DFT results

| compound | system | method | remark | relative energy (references: bulk monoclinic P21/c and free H2O, 0 K) [meV per cation] |
|---|---|---|---|---|
| isolated slab with 6 metal-atom layers built from bulk P21/c HfO2 in the (010) orientation | each surface carrying 2 added H2O per 26 Å² | HSE06 on r²SCAN+rVV10 geometries | not checked against measurements | -31.0 |
| isolated slab with 6 metal-atom layers built from bulk P21/c ZrO2 in the (001) orientation | each surface carrying 1 added H2O per 27 Å² | LDA on r²SCAN+rVV10 geometries | not checked against measurements | 99.6 |